[BEEF-vdW] Rb₂YScS₄ in P3̄m1, (112̄0) surface plane, film 5.9 angstroms in thickness (remark: doubtful: it includes the strain energy of another functional's geometry): surface formation energy = 0.62 J/m²
[EAM (force field)] TaNi in P4/nmm: second-order elastic constant C11 = 121.4 GPa, second-order elastic constant C12 = 131.7 GPa, second-order elastic constant C13 = 122.9 GPa, second-order elastic constant C33 = 176.4 GPa, second-order elastic constant C44 = 66.25 GPa
[LDA] Y₈C₃N in R3̄m: density of states within about 0.4 eV of the Fermi energy = 0.825 states/eV per atom
[PET-OMat-S (machine-learned potential)] Pt₂Al₃ in P3̄m1, (112̄0) surface plane, film 4.2 angstroms in thickness: surface formation energy = 1.33 J/m²
[PBEsol] TiW₄ in I4/m: min. optical phonon freq. at Γ (imag. as negative) = 153.8 cm⁻¹
[r²SCAN] CaRu₂C₂ in I4/mmm, neutral missing calcium atom (v_Ca), 25-atom supercell: density of states within about 0.4 eV of the Fermi energy = 0.407 states/eV per atom
[PBEsol+DMFT] InS in Pnnm, nickel at the sulfur position (Ni_S), 1-in-16 replacement: largest local d moment surviving at long times in the paramagnet = 0.000 μ_B, maximum instantaneous local moment of a d shell = 0.569 μ_B
[WC] Tl₂PtCl₄Br₂ in I4/mmm, antimony at the platinum position (Sb_Pt), 1-in-4 replacement (remark: doubtful: the moment doesn't fit the electron count, so bands are partly filled on this k-mesh): computed widest gap in the density of states around EF = 0.696 eV, computed E_gap (HOMO-LUMO) = 0.000 eV
[PBEsol] ScZrBi in I4/mmm, niobium at the zirconium position (Nb_Zr), 1-in-10 replacement: density of states within about 0.4 eV of the Fermi energy = 0.912 states/eV per atom
[MACE-MPA-0 (machine-learned potential)] GaAl₃As₃Sb in P3m1, (112̄0) surface plane, film 6.1 angstroms in thickness: surface formation energy = 0.49 J/m²
[HSE06] Y₂In₃Al₃N₈ in P4̄, neutral oxygen in an interstitial position (Oᵢ), vs. pure elements, 32 atoms/cell (remark: doubtful: it includes the strain energy of another functional's geometry): E_f = -0.01 eV
[PBEsol] TiNb₂Ga₄ in I4/mmm, (101) surface plane, film 8.4 angstroms in thickness: computed band gap Eg = 0.00 eV
[r2SCAN+D3(BJ)] ZrSn₃S₈ in P3m1, aluminum at the tin position (Al_Sn) (site 1 of 3), 1-in-9 replacement: computed widest gap in the density of states around EF = 0.881 eV, computed E_gap (HOMO-LUMO) = 0.000 eV
[PBEsol+DMFT] Pt₁₃Ni₃ in Amm2, gold at the nickel position (Au_Ni) (next to 2 Ni and 10 Pt), 1-in-6 replacement: largest local d moment surviving at long times in the paramagnet = 0.518 μ_B, maximum instantaneous local moment of a d shell = 1.065 μ_B
[HSE06] NaPSe₃ in P1̄, (100) surface plane, film 11.8 angstroms in thickness: computed Eg^dir = 2.381 eV
[r²SCAN] MgCdSn₈Te₁₀ in P4/m: mean atomic volume = 31.4 Å3/atom